Computed values

Formula, Space group, Method, Remark, Formation energy [eV per atom]
InB6Sb7, "R3m, No. 160", RPBE, -, 0.37
Sb2FeGaO6, "R3, No. 146", revPBE, doubtful: it includes the strain energy of another functional's geometry, -1.15